Calculated properties

We ran r2SCAN meta-GGA on Y2CuZnAs2O2 (P-4m2) (+2.4% biaxial strain in the (110) plane, other dimensions held) and found that its lowest q = 0 optical phonon frequency ν_opt (minus sign if imaginary) is 37.65 cm⁻¹.

When RbScO2 (P63/mmc) (+1% uniaxial strain along [1-100]) is calculated with DFT (PBEsol), the lowest q = 0 optical phonon frequency ν_opt (minus sign if imaginary) is 69.68 cm⁻¹, the relative permittivity ε_r (electronic contribution, averaged over directions) is 4.123 and the n_avg (long-wavelength limit, mean over directions) is 2.031.

When Y3Au2CuAl3 (P-62m) is calculated with MACE-MPA-0 (machine-learned potential), the lowest q = 0 optical phonon frequency ν_opt (minus sign if imaginary) is 71.78 cm⁻¹.

When PbSi2Ge3 (P3m1) (on the lattice of SnSi2Ge3) is calculated with r2SCAN meta-GGA, the lowest q = 0 optical phonon frequency ν_opt (minus sign if imaginary) is 24.96 cm⁻¹.

We ran HSE06 hybrid DFT on ordered CdS0.25Se0.75 (Pm) (-0.8% biaxial strain in the (001) plane) and found that its lowest q = 0 optical phonon frequency ν_opt (minus sign if imaginary) is 36.30 cm⁻¹.

We ran r2SCAN meta-GGA on TiAu4 (I4/m) (+2.4% biaxial strain in the (110) plane) and found that its lowest q = 0 optical phonon frequency ν_opt (minus sign if imaginary) is 63.48 cm⁻¹.

When CrB-type YGe (Cmcm) (+3.6% shear strain between [010] and [100]) is calculated with DFT (PBEsol), the lowest q = 0 optical phonon frequency ν_opt (minus sign if imaginary) is 107.5 cm⁻¹.

We ran r2SCAN meta-GGA on NbCoNiAl (F-43m) (-1% uniaxial strain along [111]) and found that its lowest q = 0 optical phonon frequency ν_opt (minus sign if imaginary) is 176.9 cm⁻¹.

We ran BLYP on B19 TiPt (Pmma) (+4.5% uniaxial strain along [001]) and found that its lowest q = 0 optical phonon frequency ν_opt (minus sign if imaginary) is 40.48 cm⁻¹.

We ran DFT (PBEsol) on Nb2IrPt5 (I4/mmm) (-3% uniaxial strain along [100], other dimensions held) and found that its lowest q = 0 optical phonon frequency ν_opt (minus sign if imaginary) is 72.93 cm⁻¹.

When Ca2Co3Au (R-3m) (+2% biaxial strain in the (10-10) plane) is calculated with r2SCAN meta-GGA, the lowest q = 0 optical phonon frequency ν_opt (minus sign if imaginary) is 101.9 cm⁻¹.

We ran r2SCAN meta-GGA on MnTl12 (Im-3) and found that its lowest q = 0 optical phonon frequency ν_opt (minus sign if imaginary) is 20.99 cm⁻¹.